Q: What does optB88-vdW//rev-vdW-DF2 give for the Ta(CH₃)₃Cl₂* → Ta(CH₃)₃Cl* + Cl* step on Al-terminated Al₃Ta(110) at a CH₃CH(CH₂)CH₃ precoverage of 3.6 nm⁻² (1.4 nm² cell) (remark: the same calculation in rev-vdW-DF2 missed its lab check on clean surfaces' barriers; the barrier may be too high, as the path starts above the reactants' lowest state; the saddle has no imaginary mode on a rigid slab; the layer rearranges into a higher form than its reference, and a lower one may exist)?
A: The activation energy (Ea) relative to the adsorbed reactant state is 1.00 eV and the transition-state energy referenced to the vapour-phase reactant is 0.31 eV.

Q: What does HSE give for the complex formed by a substitutional sulfur impurity at the oxygen site and a substitutional scandium impurity at the hafnium site in monoclinic hafnium dioxide (P2₁/c) (charge 0, spin 1/2, on the O site with 3 Hf at a mean 2.08 Å, about C1 symmetry) (remark: this charge is never the stable one)?
A: The summed spin population Σρ(Hf) is 0.02 electrons, the summed spin population Σρ(O) is 0.43 electrons, the summed spin population Σρ(S) is 0.54 electrons and the summed spin population Σρ(Sc) is 0.02 electrons.

Q: What does RPBE//r²SCAN+rVV10 give for the reaction Zr(OCH3)2* + 2 F* → Zr vacancy + ZrF2(OCH3)2(g) at a top Zr atom (originally bonded to 6 F; already out on the surface, 6.4 Å from its lattice site) on fluorinated monoclinic ZrO2(-111), with 18.0 F per nm² (in a rebuilt form of the surface, 1.33 nm² cell) (remark: not checked against measurements; includes a rearrangement of the surface; the surface has many rebuilt forms, and lower ones may exist; the surface is metastable, as it has a lower form)?
A: The energy required for desorption of the etch product is -1.25 eV.

Q: What does LAK on r²SCAN geometries give for an O atom (bonded to 1 In and 3 Zn; 3.58 Å from the defect) at an O vacancy holding one H (charge +1; as H on metal; the missing O was bonded to 4 In and 1 Zn; nearest metals Zn at 2.1 Å, In at 2.3 Å, In at 2.3 Å, In at 2.5 Å and In at 2.7 Å) in amorphous ternary oxide containing indium and zinc in a mole ratio of 2 to 1 (remark: such values missed their lab check; a learned potential made the glass; the sign means little, as η is near 1)?
A: The C_Q(¹⁷O) is 2.27 MHz.

Q: What does HISS give for interstitial O in the Si₂N₂O/Si(001) interface region (0.3 Å into the Si from interface 2, bonded to 2 Si at charge 0, bonded to 2 Si at charge -2, Fermi level at the VBM of Si, against O2 molecules) (remark: one site in one model; its rebonding leaves an atom further out short of a bond; the defect moves or rebonds away from this site; not checked against measurements)?
A: The ΔHf (q = -1) is -0.79 eV.

Task: estimate the HSE result for V_O near the orthorhombic Hf₀.₅Zr₀.₅O₂(100)/amorphous Al₂O₃ interface (1.9 Å into the amorphous Al2O3 from interface 2, at a site bonded to 3 Al) (remark: one site in one model).
Answer: total spin magnetization in charge state 0 0.00 μB and closest Al–Al distance across the vacancy at charge 0 2.76 Å

Task: estimate the HSE result for Pt on Al's site in wurtzite AlN (P63mc) (charge +2, spin 1/2, about Cs symmetry, nucleus: Al with 4 N at 1.85 to 1.94 Å, 2.97 Å from the atom with the most spin, mean of 2 alike).
Answer: quadrupole coupling constant CQ(²⁷Al) 8.32 MHz, ηQ 0.76, integrated spin magnetization in the atom's Voronoi volume 0.000 electrons, s-projected spin magnetization within the atom's PAW sphere -0.001 electrons, p contribution to the site's PAW-sphere spin magnetisation -0.001 electrons and d-projected spin magnetization within the atom's PAW sphere 0.001 electrons

Q: What does r²SCAN+rVV10 give for the band of the rock of CH3 bonded to O (4 modes per cell) at the reacting site after the step O-Hf(OMe)3* → O-HfH(OMe)2* + H2C=O (earlier: Hf(OMe)4 monomer binds at O-H and loses OMe as MeOH) on hydroxylated α-cristobalite SiO₂(101) (single silanols, 4.9 OH/nm²) (1.6 nm² cell) (remark: not checked against measurements; the product may have lower forms)?
A: The infrared band strength per cell for out-of-plane polarisation is 1.1 km/mol.